Within r2SCAN on HSE06 geometries, a nearest-neighbor Y_Al–H_i pair in alpha-Al2O3 (charge 0, spin 1/2, about C1 symmetry, nucleus: O with 4 Al at 1.86 to 1.98 Å and 1 H at 2.01 Å, 2.01 Å from the atom with the most spin) (remark: this charge is never the stable one) is found to have a quadrupole coupling eQVzz/h of ¹⁷O of 2.22 MHz and a net spin on the atom (in its Voronoi cell) of 0.057 electrons.